{"formula": "amorphous-phase InGaZnO₄", "case": "O atom (bonded to 1 Ga and 2 Zn; to 2 Ga and 2 Zn without the defect; 3.96 Å from the defect) at interstitial H (charge -1; as H on metal; nearest metals Zn at 1.7 Å, Zn at 1.8 Å, In at 2.2 Å, Zn at 2.5 Å and In at 3.2 Å)", "xc": "r2SCAN", "remark": "such values missed their lab check; a learned potential made the glass; usually not the lowest form at this charge", "¹⁷O QCC (C_Q) [MHz]": -3.44, "asymmetry parameter η of the electric field gradient tensor": 0.75}